Simulation summary

DD-RSH-CAM predicts that vanadium replacing Al in AlAs (aluminium arsenide) has a distance from the V atom to its nearest neighbour, As (charge 0) of 2.48 Å, a displacement of the V atom from the lattice site (charge 0) of 0.06 Å, a distance from the V atom to its nearest neighbour, As (charge -1) of 2.54 Å and a displacement of the V atom from the lattice site (charge -1) of 0.11 Å.